Simulation summary

Q: What does LAK on r2SCAN geometries give for a Ga atom (bonded to 4 O; 3.87 Å from the defect) at interstitial H (charge -1; as a hydroxyl; nearest metals Zn at 2.3 Å, Ga at 2.3 Å, In at 2.6 Å, In at 2.8 Å and In at 2.8 Å) in reduced-density amorphous InGaZnO<sub>4</sub> (ρ = 4.75 g cm⁻³) (remark: such values missed their lab check; a learned potential made the glass; it may ionize in a larger cell; metals trap two of the electrons, and in HSE06 such forms are almost never as stable as charge +1; includes a lasting rearrangement of the glass)?
A: The gallium-71 quadrupolar coupling C_Q is 22.3 MHz.